Calculated properties

[DFT (PBE)] In2Ni(1 0 1) surface (I4/mcm), 6.3 Å thick (remark: doubtful): average DOS within approximately ±0.2 eV of the Fermi level = 0.613 states/eV per atom
[HSE06 hybrid DFT] LiSbTe2(1 0 0) surface (P-421m), 7.3 Å thick: VBM depth below vacuum = 5.37 eV
[r2SCAN meta-GGA] TaS2, sheet: average DOS within approximately ±0.4 eV of the Fermi level = 0.413 states/eV per atom
[PET-MAD-S 1.6+D3(BJ) (machine-learned potential)] GaIn7Se8 (Pm): compression modulus = 29 GPa
[SevenNet-l3i5+D3(BJ) (machine-learned potential)] ZrHf3S8 (C2/m), sheet, 2-layer: energy of cleavage = 0.40 J/m^2
[DFT-LDA] Ga3InHg2Se8 (C2): calculated energy band gap = 0.72 eV
[DFT (PBE)] SnPd2Ge(1 0 0) surface (Pmn21), 7.1 Å thick: work function φ = 4.38 eV
[PBEsol+D3] Bi3SbTe6 (Cm): m_e* = 0.10 m0
[PBE+D3] InGaPSb (R3m), (11-20) surface, 8.6 Å film: electron affinity χ = 3.96 eV
[HSE06@PBE] Ga4Te2SeS (Pm), sheet, 2-layer: calculated energy band gap = 1.62 eV
[DFT (PBE)] rock-salt ZrN (Fm-3m), (001) surface, 13.8 Å film: work function φ = 2.26 eV; vs experimental value: ZrN (Fm-3m): work function 3.9 eV
[DFT-LDA] CaKCO3F(11-20) surface (P-6m2), 7.7 Å thick: VBM depth below vacuum = 6.01 eV
[DFT (PBE)] Al13Ge2P12As3 (Cm), dopants close together: cell length a = 6.865 angstrom, unit-cell parameter b = 11.86 angstrom, cell length c = 16.09 angstrom, closest separation of the Ge atom pair = 3.892 angstrom
[DFT (PBEsol)] Ti3Al5 (Pmmm): average DOS within approximately ±0.4 eV of the Fermi level = 0.596 states/eV per atom
[revPBE] Cu2Co(1 1 0) surface (I4/mmm), 6.9 Å thick (remark: doubtful: it includes the strain energy of another functional's geometry): specific surface energy = 1.81 J/m^2
[PBE+D3(BJ)] 3R-niobium disulfide (R3m): V/N = 18.5 Å^3/atom